{"formula": "tetragonal Ba3Sn4Bi", "sg": "I4/mcm", "xc": "r2SCAN", "N(E_F) with SOC [per eV per atom]": 0.55}
{"formula": "orthorhombic CsSrGaSe3", "sg": "Cmcm", "xc": "r2SCAN+rVV10 shifted to the HSE06 gap", "static refractive index n(0)": 2.15, "optical dielectric constant": 4.63, "refractive index at 589 nm": 2.30, "birefringence Δn at long wavelengths": 0.052, "double refraction for 589 nm light": 0.138, "optical absorption edge at 1 μm⁻¹ (direct transitions only) [eV]": 2.26}
{"formula": "Cs2Li2PuTe4", "sg": "C2/m", "xc": "r2SCAN+rVV10", "VB1–VB2 splitting in the spin channel of the VBM [eV]": 0.04}
{"formula": "orthorhombic Na2LiAlAs2", "sg": "Cmce", "xc": "r2SCAN shifted to the HSE06 gap", "theoretical offset of the absorption onset above the band gap [eV]": 0.04, "optical absorption edge at 10 μm⁻¹ (direct transitions only) [eV]": 3.01, "optical absorption coefficient for vertical transitions at a wavelength of 589 nm [per μm]": 0.00, "η_max of an ideal 0.5 μm thick solar cell (direct transitions only) [%]": 18.1}
{"formula": "tetragonal Rb2SrPu2O7", "sg": "I4/mmm", "xc": "r2SCAN", "electron effective mass in the ab plane [m_0]": 5.1}
{"formula": "Sr3Pd4In4", "sg": "Immm", "xc": "r2SCAN", "formation energy per atom [eV per atom]": -0.70}
{"formula": "orthorhombic ScNiPdPt", "sg": "Pmmm", "xc": "r2SCAN", "first-neighbor distance r(Ni–Pt) [Å]": 2.73, "first-neighbor distance r(Sc–Pd) [Å]": 2.73}
{"formula": "rhombohedral C6H9AsO6", "sg": "R3c", "xc": "r2SCAN+rVV10", "shear modulus [GPa]": 4.3, "modulus of elasticity [GPa]": 11.6, "lateral contraction ratio ν": 0.34, "mass per unit volume [g/cm3]": 1.91, "bulk modulus B [GPa]": 12.0, "elastic anisotropy index Aᵁ": 0.08}
{"formula": "hexagonal Sr2CuAgAs2", "sg": "P-6m2", "xc": "r2SCAN", "ratio of bulk modulus to shear modulus": 1.52, "v_l [km/s]": 4.37, "transverse sound velocity [km/s]": 2.59, "average sound velocity [km/s]": 2.87, "Debye characteristic temperature [K]": 297, "minimal lattice thermal conductivity (k_min) [W m⁻¹ K⁻¹]": 0.64}
{"formula": "V3Co3Ga2", "sg": "Pn-3m", "xc": "r2SCAN", "average Bader volume of V [Å3]": 10.3, "average Bader volume of Co [Å3]": 13.1, "average Bader volume of Ga [Å3]": 13.1}
{"formula": "tetragonal MnPt4Cu4", "sg": "I4/mmm", "xc": "r2SCAN", "magnetization M [μB/atom]": 0.51}
{"formula": "rhombohedral K2FeTeO6", "sg": "R-3m", "xc": "r2SCAN+U", "atomic volume [Å^3/atom]": 13.4}
{"formula": "shannonite (Pb2O(CO3))", "xc": "r2SCAN shifted to the HSE06 gap", "optical absorption edge at 1 μm⁻¹ (direct transitions only) [eV]": 4.59, "theoretical offset of the absorption onset above the band gap [eV]": 0.08, "optical absorption edge at 10 μm⁻¹ (direct transitions only) [eV]": 4.77, "optical absorption coefficient for vertical transitions at a wavelength of 589 nm [per μm]": 0.00, "η_max of an ideal 0.5 μm thick solar cell (direct transitions only) [%]": 0.0}
{"formula": "CaSc2Cu9", "sg": "R-3m", "xc": "r2SCAN", "average Bader volume of Ca [Å3]": 12.8, "average Bader volume of Sc [Å3]": 11.7, "average Bader volume of Cu [Å3]": 15.5}
{"formula": "orthorhombic Ag(O2)F", "sg": "Cmcm", "xc": "r2SCAN+rVV10", "electron effective mass [m_0]": 6.00}
{"formula": "Pd4Cu3Si", "sg": "I4/mmm", "xc": "r2SCAN", "optical dielectric constant (real part, 633 nm)": -8.9, "imaginary part of the dielectric function at 633 nm": 18}
{"formula": "monoclinic KBaAu2H6", "sg": "C2/c", "xc": "r2SCAN", "product of resistivity and electron mean free path along the least favourable axis [×10⁻¹⁶ Ω m²]": 83.5}
{"formula": "orthorhombic MnHfSb2O8", "sg": "Cmmm", "xc": "r2SCAN+U", "Mn 3d orbital occupancy per atom": 5.1, "band center ε_3d − E_VBM of occupied Mn states [eV]": -2.21, "Hf 5d orbital occupancy per atom": 1.7, "band center ε_5d − E_VBM of occupied Hf states [eV]": -4.96, "Sb 5s orbital occupancy per atom": 0.7, "band center ε_5s − E_VBM of occupied Sb states [eV]": -9.72}
{"formula": "monoclinic PbPdSi(P2O7)2", "sg": "P21/m", "xc": "r2SCAN", "single-crystal elastic constant C46 [GPa]": 17.2}
{"formula": "trigonal W3(PO4)2(P2O7)3", "sg": "P-3c1", "xc": "r2SCAN+rVV10", "energy above the ground-state hull [meV per atom]": 108, "cohesive energy per atom [eV per atom]": 5.57, "mass per unit volume [g/cm3]": 3.91, "DFT+SOC formation energy [eV per atom]": -2.159}
{"formula": "Cs3Tl3PbI8", "sg": "R-3m", "xc": "r2SCAN+rVV10", "average Bader charge of Cs [e]": 0.81, "average Bader charge of Tl [e]": 0.61, "average Bader charge of Pb [e]": 1.03, "average Bader charge of I [e]": -0.66}
{"formula": "NaSb2F7·H2O", "sg": "P21/c", "xc": "HSE06", "theoretical band-gap energy [eV]": 5.88}
{"formula": "Ti2Mn3Fe", "sg": "P63/mmc", "xc": "r2SCAN", "closest Mn–Mn contact distance [Å]": 2.36, "first-neighbor distance r(Mn–Fe) [Å]": 2.42, "first-neighbor distance r(Ti–Mn) [Å]": 2.81}
{"formula": "monoclinic RhSbS3", "sg": "P21/m", "xc": "r2SCAN+rVV10", "atomic volume [Å^3/atom]": 20.6}